DFT results

LAK on r2SCAN geometries run on amorphous InGaZnO4 of low density (5.24 g/cm³), O atom (bonded to 2 Ga and 1 Zn at 1.84 to 1.92 Å), defect-free, quenched sample 6 (remark: such values missed their lab check; a learned potential made the glass) finished: nuclear quadrupole coupling constant C_Q of ¹⁷O = 4.04 MHz